First-principles data

* Cu2SiTe3 (space group Cc, #9): r2SCAN average volume per atom 26.0 Å³ per atom
* LiAl5O8 (space group P4332), neutral O interstitial, 56-atom cell, from the pure elements: PBEsol (remark: doubtful: the cell isn't fully relaxed) E_f 2.67 eV
* GeTe, sheet: HISS (remark: doubtful) ionization potential (IP) 6.07 eV
* CoCrO4 (cobaltous chromate) (space group Cmcm, #63), (110) slab, 4.5 Å film: PBEsol total magnetic moment per atom 0.13 μB per atom
* V2MoAu (space group P4/nmm), (100) surface, 9.2 Å film: r2SCAN surface energy σ 2.50 J m⁻²
* (11-20)-oriented Hg2Ca surface (space group P6/mmm, #191), 7.3 Å film: BLYP theoretical Eg 0.00 eV
* Ga6Zn3Au5Ag (space group C2/m, #12), far pair: PBEsol DOS within ~0.4 eV of EF 0.357 states/eV per atom, energy of the pair relative to the two isolated defects -0.004 eV
* Rb3LuF6 (space group C2/m), O substituting for F (3-fold site), 1 in 18: r2SCAN substitutional energy 4.09 eV
* Sr2CN2ClBr (space group Cm, #8), S substituting for Cl, 1 in 6: HSE06 cell length a 9.766 angstrom, lattice constant b 4.307 angstrom, c-axis lattice parameter 7.551 angstrom, doped-site bond distance d_avg, averaged over the 14 nearest neighbours 3.460 angstrom, ΔV/V (per-atom volumes) 0.705 %
* MgSe (space group Cm): r2SCAN average volume per atom 26.2 Å³ per atom
* Au3Al2 (space group Pnma), (100) surface, 6.0 Å film: BLYP DOS within ~0.2 eV of EF 0.362 states/eV per atom
* AlHgSCl (space group P3m1, #156), Ag substituting for Hg, 1 in 9: r2SCAN+D3(BJ) cell length a 3.599 angstrom, c-axis lattice parameter 9.318 angstrom, ΔV/V (per-atom volumes) 0.906 %
* (11-20)-oriented CrRbF6 surface (space group R-3, #148), 3.8 Å film: PBEsol WF 7.03 eV
* (001)-oriented SnInZr surface (space group Cmcm, #63), 4.2 Å film: r2SCAN surface energy σ 1.05 J m⁻²
* Ti2TaGe6 (space group C222): r2SCAN DOS within ~0.4 eV of EF 0.324 states/eV per atom, modulus of rigidity (Hill average) 110.5 GPa, E_Hill 262.1 GPa, VRH Poisson's ratio 0.186, polycrystalline longitudinal sound velocity 5.872 km/s, shear sound speed (polycrystalline) 3.647 km/s
* (11-20)-oriented NbRbCl6 surface (space group R-3m, #166), 14.4 Å film: OFR2 (remark: doubtful: it includes the strain energy of another functional's geometry) surface energy σ 0.05 J m⁻²
* CaSr2NAs (space group Imma, #74): HSE06 theoretical maximum gap around the Fermi energy 1.096 eV, theoretical HOMO-LUMO gap 1.096 eV
* melilite-type CdSr2Ge2OS6: PBEsol K0 44 GPa
* (110)-oriented NiCoGe surface (space group Pmc2_1, #26), 10.0 Å film: HSE06 total magnetic moment per atom 0.61 μB per atom
* IrPdGe2 (space group Pmn21), (100) surface, 10.9 Å film: optB88-vdW DOS within ~0.2 eV of EF 0.354 states/eV per atom
* Ti2WHfO8, (100) film, about 10 Å thick ({100} on the underlying tetragonal axes), with S for the outermost O: PBEsol mean nearest-neighbor separation 1.979 angstrom, vertical distance between the top and bottom atoms 10.52 angstrom, dNN between a substituted site and the rest of the film 2.187 angstrom
* TaPd (space group P4/nmm): HISS DOS within ~0.4 eV of EF 0.359 states/eV per atom
* (001)-oriented AgYS2 surface (space group P-42_1m, #113), 4.1 Å film: PBEsol ionization potential (IP) 6.08 eV
* HfCoFeSi2 (space group I-4m2, #119), Ga substituting for Co, 1 in 5: r2SCAN DOS within ~0.4 eV of EF 0.516 states/eV per atom